| Formula | Symmetry | System | Theory | Remark | Fermi contact hyperfine parameter a of ¹¹⁵In [MHz] | Anisotropic ¹¹⁵In hyperfine interaction constant b (A∥ = a + 2b) [MHz] |
|---|---|---|---|---|---|---|
| rutile SnO$_{2}$ | P4$_{2}$/mnm | (Ga$_\text{Sn}$ + In$_\text{Sn}$) complex, charge -1, spin 1/2, about Cs symmetry, nucleus: In with 6 O at 2.11 to 2.28 Å, part of the defect, 2.28 Å from the atom with the most spin | PBEsol on HSE06 geometries | the isotropic part lacks core polarization | -68.1 | -1.61 |
| InP | - | In$_\text{P}$ center, charge -1, spin 1/2, about Cs symmetry, nucleus: In with 4 In at 2.63 to 2.79 Å, part of the defect and with the most spin | PBEsol on HSE06 geometries | the isotropic part lacks core polarization | -40.7 | 122 |
| bixbyite In2O3 | Ia-3 | Al on In's site next to N on O's site, charge +2, spin 1/2, on the In site with 6 O at a mean 2.19 Å, about C1 symmetry, nucleus: In with 6 O at 2.13 to 2.36 Å, 3.34 Å from the atom with the most spin | DD-PBE0 on HSE06 geometries | the isotropic part lacks core polarization | 80.4 | 7.51 |
| GaN | - | (In$_\text{Ga}$ + Mn$_\text{Ga}$) complex, charge 0, spin 2, about Cs symmetry, nucleus: In with 4 N at 2.10 to 2.14 Å, part of the defect, 3.18 Å from the atom with the most spin | PBEsol on HSE06 geometries | the isotropic part lacks core polarization | 23.5 | 0.87 |
| wurtzite ZnO | P63mc | Cu on Zn's site next to In on Zn's site, charge +1, spin 1/2, about C1 symmetry, nucleus: In with 4 O at 2.03 to 2.06 Å, part of the defect, 3.39 Å from the atom with the most spin | DD-PBE0 on HSE06 geometries | rough, as it's sensitive to the k-mesh; the isotropic part lacks core polarization | -1.60 | 0.40 |